DFT results

Formula & System & Functional & Remark & Result \\
\hline
a-HfO₂ with 6.7 F/nm² & reaction [C6H7N]* + HfCl4 → [C6H7N]·HfCl4 at a full inhibitor layer of aniline (bound by aniline → aniline*; 3.3 per nm²), less one molecule per cell,, supercell area 1.19 nm², p_gas = 10 Pa & transition-state theory on ωB97M-V//r2SCAN+rVV10 & not checked against measurements; one patch of a glass that a learned potential made; the slab has a lower form; with estimated vibrations & log10 of the net rate per site in s⁻¹, ignoring competing reactions (150 °C) -6.3; log10 of the net rate per site in s⁻¹, ignoring competing reactions (250 °C) -1.5; log10 of the net rate per site in s⁻¹, ignoring competing reactions (350 °C) -0.3 \\
bare Mo(110) & reaction Mo(CO)6 → Mo(CO)5* + CO* at a full inhibitor layer of butanethiol (bound by BuSH → C4H9S* + ½ H2; 5.9 per nm²), less one molecule per cell,, 1.54 nm² cell, gas at 10 Pa & transition-state theory on r2SCAN+rVV10 & not checked against measurements; from a constrained structure, not a true saddle; the inhibitors move aside, over an unknown barrier; the top may be a constrained point on the way into the layer; the top of the way in, as none of the reaction's own was located; with estimated vibrations & log10 of the net rate per site in s⁻¹, ignoring competing reactions (150 °C) -16.4; log10 of the net rate per site in s⁻¹, ignoring competing reactions (250 °C) -13.4; log10 of the net rate per site in s⁻¹, ignoring competing reactions (350 °C) -11.3 \\
clean Ru(0001) surface & reaction Ru(tmm)(CO)3 → Ru(tmm)(CO)2* + CO* (Ru(tmm)(CO)3 = tricarbonyl(trimethylenemethane)ruthenium) at a full inhibitor layer of acetone (bound by acetone → C3H5O* + ½ H2; 4.4 per nm²), less one molecule per cell,, supercell area 1.57 nm², p_gas = 10 Pa & transition-state theory on r2SCAN+rVV10 & not checked against measurements; a lower path may exist; from a constrained structure, not a true saddle; the inhibitors move aside, over an unknown barrier; the rate leaves out the wait in a deeper state, so may be far too fast; the top may be a constrained point on the way into the layer; with estimated vibrations & log10 of the net rate per site in s⁻¹, ignoring competing reactions (150 °C) -0.4; log10 of the net rate per site in s⁻¹, ignoring competing reactions (250 °C) -0.5; log10 of the net rate per site in s⁻¹, ignoring competing reactions (350 °C) -0.5 \\
bare Rh(111) & reaction [C6H5N]H* + Ru(EtCp)2 → [C6H5N]Ru(EtCp)* + EtCpH (Ru(EtCp)2 = bis(ethylcyclopentadienyl)ruthenium) at a full inhibitor layer of aniline (bound by aniline → C6H6N* + ½ H2; 3.0 per nm²), 0.99 nm² cell, gas at 10 Pa & transition-state theory on rev-vdW-DF2//r2SCAN+rVV10 & not checked against measurements; crowded by its periodic images; its electronic state is in doubt; r2SCAN+rVV10's magnetism here may be an artefact; with estimated vibrations & log10 of the rate constant of the reaction from the adsorbed state in s⁻¹ (250 °C) -9.7 \\
amorphous Si2N2O with 1.7 NH2, 3.4 OH and 3.4 NH per nm² & reaction N-H* + Ru(dmbd)(CO)3 → N-Ru(CO)3(dmbd·H)* (Ru(dmbd)(CO)3 = tricarbonyl(2,3-dimethylbutadiene)ruthenium), 1.18 nm² cell & r2SCAN+rVV10 & this method missed its lab check on barriers; a lower path may exist; its edge-sharing tetrahedra may be unusually reactive; one patch of a glass that a learned potential made; the slab has a lower form & activation barrier (from the adsorbed state) 1.96 eV; transition-state energy (relative to the separated reactants) 1.12 eV \\
clean Cu(110) surface & reaction MoO2Cl2 → MoO2Cl* + Cl*, supercell area 1.08 nm², p_gas = 10 Pa & transition-state theory on optB88-vdW//r2SCAN+rVV10 & r2SCAN+rVV10 missed its lab check on sticking probabilities; a structure isn't fully relaxed; an upper limit; no saddle was found & log10 of the net rate per site in s⁻¹, ignoring competing reactions (150 °C) 4.3; log10 of the net rate per site in s⁻¹, ignoring competing reactions (250 °C) 4.2; log10 of the net rate per site in s⁻¹, ignoring competing reactions (350 °C) 3.6; log10 of the net rate per site in s⁻¹, ignoring competing reactions (450 °C) 1.4 \\
bare TiN(100) & reaction [C8H17S]* + MoO2Cl2 → Cl* + [C8H17S]MoO2Cl* at a full inhibitor layer of 1-octanethiol (bound by OctSH → C8H17S* + ½ H2; 5.6 per nm²), less one molecule per cell,, 1.78 nm² cell, gas at 10 Pa & transition-state theory on r2SCAN+rVV10 & not checked against measurements; from a constrained structure, not a true saddle; the reference layer relaxed to a lower form; the top may be a constrained point on the way into the layer; the top of the way in, as none of the reaction's own was located; with estimated vibrations & Arrhenius activation energy of the reaction from the adsorbed state (400 °C) 0.43 eV; log10 of the prefactor of the reaction from the adsorbed state in s⁻¹ (400 °C) 12.2; log10 of the rate constant of the reaction from the adsorbed state in s⁻¹ (400 °C) 8.9; log10 of the reaction probability per collision (400 °C) -5.3 \\
hydroxylated (0001) surface of hexagonal La₂O₃ with 10.0 OH groups per nm² & MoCl5 adsorbed on a full inhibitor layer of butanethiol (bound by BuSH + OH* → C4H9S* + H2O; 5.8 per nm²), cell footprint 1.20 nm² & HSE06-D3(BJ)//r2SCAN+rVV10 & not checked against measurements; its electronic state is in doubt; the slab has a lower form; the surface has many forms, and lower ones may exist & molecular adsorption energy (negative if bound) -0.46 eV \\
dried amorphous SiO2, with strained, exposed Si and 1.4 free OH per nm² & reaction [C2H6N]* + Ru(tmm)(CO)3 → [C2H6N]Ru(tmm)(CO)2* + CO (Ru(tmm)(CO)3 = tricarbonyl(trimethylenemethane)ruthenium) at a full inhibitor layer of (dimethylamino)trimethylsilane (bound by SiMe3(NMe2) → SiC3H9* + C2H6N*; 0.7 per nm²), 1.45 nm² cell & HSE06-D3(BJ)//r2SCAN+rVV10 & not checked against measurements; one patch of a glass that a learned potential made; the slab has a lower form & reaction energy (from the separated reactants to the adsorbed products) 1.18 eV; reaction energy (from the separated reactants to the separated products) 1.37 eV \\
bare W(110) & reaction Hf(NMe2)4 → C8H23HfN4* + H* (by C-H scission; Hf(NMe2)4 = tetrakis(dimethylamido)hafnium) at a full inhibitor layer of (dimethylamino)dimethyl(octyl)silane (bound by SiMe2(nOct)(NMe2) → SiC11H26N* + CH3*; 1.3 per nm²), 1.48 nm² cell, gas at 10 Pa & transition-state theory on rev-vdW-DF2//r2SCAN+rVV10 & not checked against measurements; assumes that the H is carried off; its electronic state is in doubt; with estimated vibrations & log10 of the net rate per site in s⁻¹, ignoring competing reactions (150 °C) -10.2; log10 of the net rate per site in s⁻¹, ignoring competing reactions (250 °C) -9.5; log10 of the net rate per site in s⁻¹, ignoring competing reactions (350 °C) -9.1 \\
amorphous MoO3 with 4.1 OH per nm² (a model of molybdenum's native oxide), carrying the product of Ru(dmbd)(CO)3 → Ru(dmbd)(CO)2* + CO & reaction Ru(dmbd)(CO)2* + H2 → RuH(dmbd)(CO)2* + H* (with that H on an atom that held the fragment), supercell area 1.46 nm², p_gas = 10 Pa & transition-state theory on HSE06-D3(BJ)//r2SCAN+rVV10 & not checked against measurements; a structure isn't fully relaxed; from a constrained structure, not a true saddle; its electronic state is in doubt; one patch of a glass that a learned potential made; the adsorbed and transition states count from slightly different forms of the surface; the precursor's own reaction is doubtful; the reference surface relaxed to a lower form; with estimated vibrations & log10 of the forward rate per site in s⁻¹, ignoring the reverse reaction (250 °C) -3.1 \\
bare NiSi(010), in the setting Pnma, whose b is the shortest axis & reaction Ru(dmbd)(CO)3 → Ru(dmbd)(CO)2* + CO* (Ru(dmbd)(CO)3 = tricarbonyl(2,3-dimethylbutadiene)ruthenium), 1.13 nm² cell & r2SCAN+rVV10 & this method missed its lab check on barriers; the slab has a lower form & transition-state energy (relative to the separated reactants) -1.67 eV \\
a-Si₃N₄ with 4.3 F/nm² and 4.3 NH/nm² & reaction N-H* + RuCp2 → N-Ru(C5H5)* + CpH (RuCp2 = bis(cyclopentadienyl)ruthenium), supercell area 1.16 nm², p_gas = 10 Pa & transition-state theory on r2SCAN+rVV10 & not checked against measurements; its edge-sharing tetrahedra may be unusually reactive; one patch of a glass that a learned potential made; the slab has a lower form & Arrhenius activation energy of desorption of the gaseous product (250 °C) 1.71 eV; log10 of the prefactor of desorption of the gaseous product in s⁻¹ (250 °C) 19.1; log10 of the rate constant of desorption of the gaseous product in s⁻¹ (250 °C) 2.7 \\